compound, symmetry, functional, result, observed
C12H14CaN4O8, C2/c, r2SCAN+rVV10 shifted to the HSE06 gap, static index of refraction (electronic only) 1.67; electronic contribution to the dielectric constant 2.79; optical constant n at 589 nm 1.70; zero-frequency electronic birefringence Δn(0) 0.176; optical birefringence at 589 nm 0.193; ν_d 29, -
Cs2SeBr6, Fm-3m, r2SCAN+rVV10 shifted to the HSE06 gap, static index of refraction (electronic only) 2.30; electronic contribution to the dielectric constant 5.30; optical constant n at 589 nm 2.59; direct absorption edge (α = 1 μm⁻¹) 2.76 eV; calculated absorption onset relative to the band gap 0.29 eV; direct absorption edge (α = 10 μm⁻¹) 2.81 eV, -
Ba2MnPtO6, P-3m1, r2SCAN+U shifted to the HSE06 gap, static index of refraction (electronic only) 2.21; electronic contribution to the dielectric constant 4.88; optical constant n at 589 nm 2.30; zero-frequency electronic birefringence Δn(0) 0.275; optical birefringence at 589 nm 0.320; ν_d 18, -
Cs2MoO2S2, C2/c, r2SCAN+rVV10 shifted to the HSE06 gap, static index of refraction (electronic only) 2.03; electronic contribution to the dielectric constant 4.13; optical constant n at 589 nm 2.14; zero-frequency electronic birefringence Δn(0) 0.247; optical birefringence at 589 nm 0.370; ν_d 11, -
BiFeO4, I41/a, r2SCAN+U shifted to the HSE06 gap, static index of refraction (electronic only) 2.90; electronic contribution to the dielectric constant 8.40; optical constant n at 589 nm 3.24; zero-frequency electronic birefringence Δn(0) 0.040; optical birefringence at 589 nm 0.701; direct absorption edge (α = 1 μm⁻¹) 1.03 eV, -
CsPuH2F6, C2/c, r2SCAN shifted to the HSE06 gap, static index of refraction (electronic only) 1.46; electronic contribution to the dielectric constant 2.14; optical constant n at 589 nm 1.47; zero-frequency electronic birefringence Δn(0) 0.045; optical birefringence at 589 nm 0.046; ν_d 80, -
MgP2O6, C2/c, r2SCAN shifted to the HSE06 gap, static index of refraction (electronic only) 1.59; electronic contribution to the dielectric constant 2.53; optical constant n at 589 nm 1.60; zero-frequency electronic birefringence Δn(0) 0.025; optical birefringence at 589 nm 0.026; ν_d 90, "MgP2O6 (amorphous): refractive index = 1.4974 (at 546.06 nm, melt-quenched glass)"
La2CuInSe4, Cmcm, r2SCAN+rVV10 shifted to the HSE06 gap, static index of refraction (electronic only) 2.79; electronic contribution to the dielectric constant 7.79; optical constant n at 589 nm 3.10; zero-frequency electronic birefringence Δn(0) 0.024; optical birefringence at 589 nm 0.139; direct absorption edge (α = 1 μm⁻¹) 1.65 eV, -